DFT results

GGA-PBEsol run on InAgEr (space group #189) finished: density of states within about 0.2 eV of the Fermi energy = 2.800 states/eV per atom, spin polarization around the Fermi energy = -75.66 %, largest atomic spin magnetic moment = 2.503 Bohr magnetons
SevenNet-l3i5 (machine-learned potential) run on AlNi2Li (space group #123) finished: mean atomic volume = 11.4 Å³/atom